Calculated properties

Measurements on MnTe (NiAs type, P63/mmc) find an ordered moment of 5 μB (for Mn).
Task: estimate the MS-B86bl result for manganese monotelluride (P42/mnm) (remark: not the ground state).
Answer: largest spin moment on one atom 4.481 μB